Simulation summary

We ran r²SCAN on tin-119 Mössbauer spectra of C2GeSnZr4 in P-6m2, hexagonal and found that its isomer shift against CaSnO3 or SnO2 (Sn) is 2.07 mm/s, its quadrupole splitting (Sn) is 2.65 mm/s, its field gradient Vzz (Sn) is -32.0 ×10²¹ V/m² and its field gradient's asymmetry (Sn) is 0.00. When tin-119 Mössbauer spectra of F9Mg2Rb3Sn in P-3m1, trigonal is calculated with r²SCAN, the isomer shift against CaSnO3 or SnO2 (Sn) is 4.56 mm/s, the quadrupole splitting (Sn) is 0.17 mm/s, the field gradient Vzz (Sn) is -2.10 ×10²¹ V/m² and the field gradient's asymmetry (Sn) is 0.00. When tin-119 Mössbauer spectra of Mg2Rh4SnY in R-3m, rhombohedral is calculated with r²SCAN, the isomer shift against CaSnO3 or SnO2 (Sn) is 1.29 mm/s, the quadrupole splitting (Sn) is 0.30 mm/s, the field gradient Vzz (Sn) is -3.58 ×10²¹ V/m² and the field gradient's asymmetry (Sn) is 0.00. When tin-119 Mössbauer spectra of Sb2SnTe4 in Cmcm, orthorhombic is calculated with r²SCAN+rVV10, the isomer shift against CaSnO3 or SnO2 (Sn) is 3.43 mm/s, the quadrupole splitting (Sn) is -1.62 mm/s, the field gradient Vzz (Sn) is 19.4 ×10²¹ V/m² and the field gradient's asymmetry (Sn) is 0.24. When tin-119 Mössbauer spectra of K2Li2SnTe4 in Fmm2, orthorhombic is calculated with r²SCAN+rVV10, the isomer shift against CaSnO3 or SnO2 (Sn) is 1.78 mm/s, the quadrupole splitting (Sn) is 0.15 mm/s, the field gradient Vzz (Sn) is -1.85 ×10²¹ V/m² and the field gradient's asymmetry (Sn) is 0.05. When tin-119 Mössbauer spectra of KLiSe2Sn in C2/m, monoclinic is calculated with r²SCAN+rVV10, the isomer shift against CaSnO3 or SnO2 (Sn) is 2.86 mm/s, the quadrupole splitting (Sn) is 1.31 mm/s, the field gradient Vzz (Sn) is -15.5 ×10²¹ V/m² and the field gradient's asymmetry (Sn) is 0.33. When tin-119 Mössbauer spectra of AlSe5SnSr2 in Cmc21, orthorhombic is calculated with r²SCAN+rVV10, the isomer shift against CaSnO3 or SnO2 (Sn) is 2.79 mm/s, the quadrupole splitting (Sn) is 0.37 mm/s, the field gradient Vzz (Sn) is -4.28 ×10²¹ V/m² and the field gradient's asymmetry (Sn) is 0.43. We ran r²SCAN on the 119Sn Mössbauer spectrum of Sc6SnGe2Se3 in C2/m and found that its isomer shift against CaSnO3 or SnO2 (Sn) is 2.00 mm/s, its quadrupole splitting (Sn) is -0.75 mm/s, its field gradient Vzz (Sn) is 8.45 ×10²¹ V/m² and its field gradient's asymmetry (Sn) is 0.66. We ran r²SCAN on tin-119 Mössbauer spectra of BaHgSn in P63/mmc, hexagonal and found that its isomer shift against CaSnO3 or SnO2 (Sn) is 1.98 mm/s, its quadrupole splitting (Sn) is 1.48 mm/s, its field gradient Vzz (Sn) is -17.9 ×10²¹ V/m² and its field gradient's asymmetry (Sn) is 0.00. We ran r²SCAN on tin-119 Mössbauer spectra of In3SnSr in Cmcm, orthorhombic and found that its isomer shift against CaSnO3 or SnO2 (Sn) is 2.07 mm/s, its quadrupole splitting (Sn) is -0.37 mm/s, its field gradient Vzz (Sn) is 4.33 ×10²¹ V/m² and its field gradient's asymmetry (Sn) is 0.36. When tin-119 Mössbauer spectra of La10Sb3Sn3 in P-62m, hexagonal is calculated with r²SCAN, the isomer shift against CaSnO3 or SnO2 (Sn) is 1.87 mm/s, the quadrupole splitting (Sn) is -0.63 mm/s, the field gradient Vzz (Sn) is 7.19 ×10²¹ V/m² and the field gradient's asymmetry (Sn) is 0.63. When tin-119 Mössbauer spectra of RhSnY in Pnma, orthorhombic is calculated with r²SCAN, the isomer shift against CaSnO3 or SnO2 (Sn) is 1.63 mm/s, the quadrupole splitting (Sn) is -1.12 mm/s, the field gradient Vzz (Sn) is 13.1 ×10²¹ V/m² and the field gradient's asymmetry (Sn) is 0.42. We ran r²SCAN on tin-119 Mössbauer spectra of Ca4InN2Sn in Amm2, orthorhombic and found that its isomer shift against CaSnO3 or SnO2 (Sn) is 2.19 mm/s, its quadrupole splitting (Sn) is -1.44 mm/s, its field gradient Vzz (Sn) is 17.3 ×10²¹ V/m² and its field gradient's asymmetry (Sn) is 0.12. When the 119Sn Mössbauer spectrum of Sn2IF3 in Cmcm is calculated with r²SCAN, the isomer shift against CaSnO3 or SnO2 (Sn) is 3.80 mm/s, the quadrupole splitting (Sn) is 1.24 mm/s, the field gradient Vzz (Sn) is -14.8 ×10²¹ V/m² and the field gradient's asymmetry (Sn) is 0.25. We ran r²SCAN on tin-119 Mössbauer spectra of CrO6SnTa in P-31c, trigonal and found that its isomer shift against CaSnO3 or SnO2 (Sn) is 0.13 mm/s, its quadrupole splitting (Sn) is -0.40 mm/s, its field gradient Vzz (Sn) is 4.80 ×10²¹ V/m² and its field gradient's asymmetry (Sn) is 0.00. We ran r²SCAN on tin-119 Mössbauer spectra of GaNi4Sn in Pmc21, orthorhombic and found that its isomer shift against CaSnO3 or SnO2 (Sn) is 1.38 mm/s, its quadrupole splitting (Sn) is -0.56 mm/s, its field gradient Vzz (Sn) is 6.70 ×10²¹ V/m² and its field gradient's asymmetry (Sn) is 0.04. When the 119Sn Mössbauer spectrum of Rb2AgSnBr5 in Cmc21 is calculated with r²SCAN+rVV10, the isomer shift against CaSnO3 or SnO2 (Sn) is 4.22 mm/s, the quadrupole splitting (Sn) is -0.23 mm/s, the field gradient Vzz (Sn) is 2.44 ×10²¹ V/m² and the field gradient's asymmetry (Sn) is 0.94. When tin-119 Mössbauer spectra of GeSn3Y5 in P63/mcm, hexagonal is calculated with r²SCAN, the isomer shift against CaSnO3 or SnO2 (Sn) is 1.83 mm/s, the quadrupole splitting (Sn) is -0.72 mm/s, the field gradient Vzz (Sn) is 8.47 ×10²¹ V/m² and the field gradient's asymmetry (Sn) is 0.43. When tin-119 Mössbauer spectra of Ga3InSn2 in Cmmm, orthorhombic is calculated with r²SCAN, the isomer shift against CaSnO3 or SnO2 (Sn) is 2.76 mm/s, the quadrupole splitting (Sn) is 0.28 mm/s, the field gradient Vzz (Sn) is -3.32 ×10²¹ V/m² and the field gradient's asymmetry (Sn) is 0.09. When tin-119 Mössbauer spectra of AgInSe3Sn in Cmcm, orthorhombic is calculated with r²SCAN+rVV10, the isomer shift against CaSnO3 or SnO2 (Sn) is 3.09 mm/s, the quadrupole splitting (Sn) is -1.36 mm/s, the field gradient Vzz (Sn) is 14.4 ×10²¹ V/m² and the field gradient's asymmetry (Sn) is 0.95. We ran r²SCAN on tin-119 Mössbauer spectra of Ni2SbSnTi2 in R3m, rhombohedral and found that its isomer shift against CaSnO3 or SnO2 (Sn) is 1.49 mm/s, its quadrupole splitting (Sn) is -0.05 mm/s, its field gradient Vzz (Sn) is 0.62 ×10²¹ V/m² and its field gradient's asymmetry (Sn) is 0.00. When tin-119 Mössbauer spectra of MgSnY in I4/mmm, tetragonal is calculated with r²SCAN, the isomer shift against CaSnO3 or SnO2 (Sn) is 1.83 mm/s, the quadrupole splitting (Sn) is -0.54 mm/s, the field gradient Vzz (Sn) is 6.48 ×10²¹ V/m² and the field gradient's asymmetry (Sn) is 0.00. We ran r²SCAN on the 119Sn Mössbauer spectrum of Y2MgSn in P4/mmm and found that its isomer shift against CaSnO3 or SnO2 (Sn) is 1.73 mm/s, its quadrupole splitting (Sn) is 0.94 mm/s, its field gradient Vzz (Sn) is -11.3 ×10²¹ V/m² and its field gradient's asymmetry (Sn) is 0.00. When tin-119 Mössbauer spectra of Hf5PdSn3 in P63/mcm, hexagonal is calculated with r²SCAN, the isomer shift against CaSnO3 or SnO2 (Sn) is 1.62 mm/s, the quadrupole splitting (Sn) is -0.55 mm/s, the field gradient Vzz (Sn) is 6.60 ×10²¹ V/m² and the field gradient's asymmetry (Sn) is 0.25.